Simulation summary

Formula	Symmetry	System	Functional	Remark	Result	measured
trigonal Cd₃ZnSSe₃	P3m1	-	GGA-PBEsol	-	volume 25.9 Å³/atom	-
tetragonal HfNbMn₂	P4/mmm	-	MGGAC	-	density of states within about 0.2 eV of the Fermi level 0.608 states/eV per atom; mean Fermi velocity 4.571 10⁵ m/s; spin polarisation near the Fermi level -49.43 %; largest spin moment on one atom 0.469 μB	-
Cu3AgO4	Pmmm	-	HSE	doubtful: it includes the strain energy of another functional's geometry	energy relative to the Fmmm order 39.10 meV/atom	-
monoclinic tantala	C2/m	-	mBJ	-	onset of strong absorption (10 per μm) 5.133 eV; reflectance at 589 nm 7.921 %; refractive index at 589 nm 1.783; extinction coefficient at 589 nm 0.000; refractive index at 193 nm 2.034; extinction coefficient at 193 nm 0.518	Ta2O5 (phase not stated): refractive index 2.28 (at 400 nm)
tetragonal WRu₃NiSi₅	P4mm	-	r²SCAN	-	calculated band gap 0.00 eV	-
orthorhombic Li₂MnAlO₄	Pmn2₁	-	GGA-PBEsol	-	volume 10.2 Å³/atom	-
monoclinic Hf₂FeCo₆	C2/m	+3% biaxial strain in the (010) plane, other dimensions held	PET-OMat-S (machine-learned potential)	-	energy relative to the unstrained cell 24.47 meV/atom; mean in-plane stress, positive in tension 9.643 GPa	-
monoclinic CF₂OS	P2₁/c	-	r²SCANh	-	calculated band gap 4.69 eV	-
rhombohedral BaSrZr₂O₆	R3m	at 20 GPa	GGA-PBEsol	-	volume 13.0 Å³/atom	-
monoclinic Ti₂Si₂O₇	C2/m	+2.25% uniaxial strain along [010], other dimensions held	vdW-DF	-	density of states within about 0.4 eV of the Fermi level 0.442 states/eV per atom; spin polarisation near the Fermi level 89.08 %; largest spin moment on one atom 0.911 μB	-
BaSrTi2O6	R3m	-	GGA-PBEsol	doubtful	hole mass (harmonic mean over directions) 1.357 m_e	-
orthorhombic MnFe₂	Fmmm	+1.6% biaxial strain in the (001) plane	MEAM (force field)	-	volume 12.1 Å³/atom	-